Computed values

compound; space group; case; theory; remark; result
In4GeSb2Te; I-42m, tetragonal; (001)-oriented surface, outermost layer a half-occupied layer of In, subsurface GeTe and, on the other side, outermost layer a half-occupied layer of In, subsurface 2 Sb; r2SCAN+rVV10; -; "mean E_surf 0.68 J m⁻²; mean tensile surface stress averaged over in-plane directions 0.4 N/m"
W10O29; P2/m; -; r²SCAN; -; computed VBM–CBM gap 0.00 eV
LiTiF5; C2/c, monoclinic; Mg-on-Li substitution; r2SCAN with HSE06 band edges; further charges may be stable; "charge-state transition level (+1/0) referenced to the VBM 4.34 eV; charge-state transition level (+1/0) under the CBM 2.04 eV"
Cu2Al2TeS3; C2, monoclinic; Te vacancy, in the growth that favours it most; r2SCAN with HSE06 band edges; -; defect formation enthalpy with the Fermi energy at midgap 2.47 eV
TbAg2In; Fm-3m, cubic; (100)-oriented surface, outermost layer a half-occupied layer of Ag, subsurface TbIn; r²SCAN; -; mean of the two principal surface stresses (tension positive) 1.0 N/m
As5Te7I; Cm, monoclinic; (10-1)-oriented surface, outermost layer I, subsurface Te, from the bulk band edges; r2SCAN+rVV10; -; E_vac − E_VBM 4.84 eV
ZnP2S6; C2/c, monoclinic; H in an interstitial position; HSE06; -; "charge-state transition level (+1/−1) referenced to the VBM 1.39 eV; charge-state transition level (+1/−1) under the CBM 1.66 eV"
monoclinic zirconium(IV) oxide; P21/c, monoclinic; C-on-O substitution next to a Hf-on-Zr substitution; HSE06; -; "metastable charge-state transition level (+1/0) referenced to the VBM 3.04 eV; metastable charge-state transition level (+1/0) under the CBM 2.17 eV; metastable charge-state transition level (0/−1) referenced to the VBM 3.03 eV; metastable charge-state transition level (0/−1) under the CBM 2.18 eV; metastable charge-state transition level (−1/−2) referenced to the VBM 2.79 eV; metastable charge-state transition level (−1/−2) under the CBM 2.41 eV"
Ba3In(BO3)3; R-3; (31-42) surface, ending in Ba (out of Ba3B3O3) over O, half a plane of O, half a plane of O, Ba2B3O3 (out of Ba3B3O3) and 3 O, from the bulk band edges; r²SCAN; -; E_vac − E_VBM 5.31 eV
Sr7Hf(BO3)6; R-3, rhombohedral; B vacancy; r2SCAN with HSE06 band edges; further charges may be stable; "ZPL energy for hole capture by the -3 charge state 3.08 eV; lattice relaxation energy for hole capture by the -3 charge state 1.19 eV; mean phonon energy of the q → q + 1 hole-capture transition with q = -3 36 meV; lower bound on the HR factor for hole capture at charge -3 32.9; classical activation barrier to radiationless hole capture at a centre of charge -3 0.75 eV; emission maximum assuming radiative hole capture by a center of charge -3 1.89 eV"
MnCrF4; P21/c, monoclinic; (100)-oriented surface, outermost layer F, subsurface Cr, from the bulk band edges; HSE06; -; E_vac − E_VBM 5.13 eV
ottemannite Sn2S3; Pnma; Se on S's site, site 4c at 0.28 0.25 0.71, in the growth that favours it most; r2SCAN+rVV10 with HSE06 band edges; -; defect formation enthalpy with the Fermi energy at midgap 0.05 eV